Q: What does r2SCAN meta-GGA give for InY3S6 (Cmc2_1)?
A: The shear modulus is 31.5 GPa, the Young's modulus is 81.8 GPa, the Poisson ratio is 0.30, the density is 4.03 g/cm³, the hydrostatic bulk modulus is 66.8 GPa and the universal anisotropy index is 0.58.